Calculated properties

Q: What does r²SCAN+U give for Ta2V4O9 (P-3c1, #165)?
A: The heat of formation is -2.6 eV atom⁻¹.

Q: What does DFT (r2SCAN) give for Y2In2Te3Se (R3m, #160)?
A: The calculated Eg^dir is 1.22 eV.